{"compound": "first transition state in the aqueous cleavage of the Si-Sb bond of SiH2(OH)-SbH2 (a cluster model of antimony-doped silicon) by F⁻ with NH4⁺", "system": "3 further explicit waters, etchant at 1 mol/L, its parts already together, associative path; at this point: Si-F forms", "method": "B3LYP-D4/C-PCM", "remark": "the vibrations don't confirm a saddle", "Si-Sb distance (bond to the leaving group) [Å]": 2.596, "Si-F distance (forming bond) [Å]": 2.430, "angle between the forming bond and the bond to the leaving group [degrees]": 77}